Calculated properties

crystal, symmetry, case, theory, remark, EA [eV]
1T-Li2MnO2, -, "(0001)-oriented surface, 10.5 Å film", DFT-PBEsol, doubtful, 1.58
rhombohedral ordered In0.5Ga0.5Se, R3m, "two-dimensional crystal, 2 layers", TPSS, doubtful, 4.62
In2SeS, R3m, "sheet, 4 layers", r2SCAN+D3(BJ), doubtful, 4.94
PtSSe, -, two-dimensional crystal, PW91, doubtful, 4.89
orthorhombic In2AlAs2Sb, Imm2, "(100)-oriented surface, 4.4 Å film", HSE06+D3(BJ), -, 3.47
orthorhombic CdAs, Pbca, "(001)-oriented surface, 8.0 Å film", DFT-HSE06, -, 3.57
BaSnS2, -, "slab cut parallel to the (010) plane, about 12 Å thick, with Ca for the outermost Ba", DFT-PBE, -, 2.71
HfSSe, -, "point defect Se_S^{0} (site 1 of 3) in a sheet, 27-atom cell", DFT-r2SCAN, -, 4.98
monoclinic HfSe2, P2_1/c, "(001)-oriented surface, 9.7 Å film", DFT-PBEsol, -, 4.35
trigonal ZrSSe, P3m1, "two-dimensional crystal, 2 layers", SCAN, doubtful, 5.19
rutile GeO2, P42/mnm, "(100) surface, 8.9 Å film", DFT (LDA), -, 6.54
orthorhombic InAl2P3, Imm2, "(010)-oriented surface, 12.0 Å film", HSE06@PBE, -, 4.18
cristobalite-like GeSe2, I-42d, "(110)-oriented surface, 8.2 Å film", HSE06@PBE, -, 4.30
orthorhombic YNbO4, Imm2, "(010)-oriented surface, 9.9 Å film", DFT-PBE, -, 3.24
alpha-ZnCl2, -, "(110)-oriented surface, 8.3 Å film", DFT-PBE, -, 4.01
PtS, -, "slab cut parallel to the (101) plane, about 9 Å thick", optB88-vdW, -, 5.32